Simulation summary

| formula | space group | case | theory | result |
|---|---|---|---|---|
| CdGeP2O8 | C2/m | temperature: 300 | Boltzmann equation in PET-MAD (on a structure that the potential relaxed and DFT didn't) | cutoff MFP giving half of the total lattice thermal conductivity at 300 K by the BTE with a machine-learned force field 8.2 nm |
| rhombohedral bismuth triselenide | R-3m | temperature: 300 | Boltzmann equation in PET-MAD (on a structure that the potential relaxed and DFT didn't) | cutoff MFP giving half of the total lattice thermal conductivity at 300 K by the BTE with a machine-learned force field 26.7 nm |
| SrNiCo2O6 | P-31m | temperature: 300 | Boltzmann equation in PET-OMat (on a structure that the potential relaxed and DFT didn't) | cutoff MFP giving half of the total lattice thermal conductivity at 300 K by the BTE with a machine-learned force field 18.1 nm |
| ScNiBi | F-43m | temperature: 300 | Boltzmann equation in PET-OMat (on a structure that the potential relaxed and DFT didn't) | cutoff MFP giving half of the total lattice thermal conductivity at 300 K by the BTE with a machine-learned force field 60.4 nm |
| TiRuTe | F-43m | temperature: 300 | Boltzmann equation in PET-MAD (on a structure that the potential relaxed and DFT didn't) | cutoff MFP giving half of the total lattice thermal conductivity at 300 K by the BTE with a machine-learned force field 63.2 nm |
| Na2TlLuO4 | P2/m | temperature: 300 | Boltzmann equation in PET-MAD (on a structure that the potential relaxed and DFT didn't) | cutoff MFP giving half of the total lattice thermal conductivity at 300 K by the BTE with a machine-learned force field 24.1 nm |
| BaPtB2O6 | R-3 | temperature: 300 | Boltzmann equation in PET-OMat (on a structure that the potential relaxed and DFT didn't) | cutoff MFP giving half of the total lattice thermal conductivity at 300 K by the BTE with a machine-learned force field 50.0 nm |
| BiRhO3 | Cmcm | temperature: 300 | Boltzmann equation in PET-MAD (on a structure that the potential relaxed and DFT didn't) | cutoff MFP giving half of the total lattice thermal conductivity at 300 K by the BTE with a machine-learned force field 33.1 nm |
| cristobalite-like boron orthophosphate | - | temperature: 300 | Boltzmann equation in PET-MAD (on a structure that the potential relaxed and DFT didn't) | cutoff MFP giving half of the total lattice thermal conductivity at 300 K by the BTE with a machine-learned force field 43.7 nm |
| NaCo2AuO4 | P-6m2 | temperature: 300 | Boltzmann equation in PET-MAD (on a structure that the potential relaxed and DFT didn't) | cutoff MFP giving half of the total lattice thermal conductivity at 300 K by the BTE with a machine-learned force field 32.9 nm |
| K4ZnO2S | Cmmm | temperature: 300 | Boltzmann equation in PET-MAD (on a structure that the potential relaxed and DFT didn't) | cutoff MFP giving half of the total lattice thermal conductivity at 300 K by the BTE with a machine-learned force field 5.9 nm |
| BiRhTe | P213 | temperature: 300, grain: 50 | Boltzmann equation in PET-MAD (on a structure that the potential relaxed and DFT didn't) | cutoff MFP giving half of the total lattice thermal conductivity at 300 K by the BTE with a machine-learned force field 128.2 nm; average lattice thermal conductivity at 300 K for a grain size of 50 nm (BTE, machine-learning potential) 3.3 W/m·K |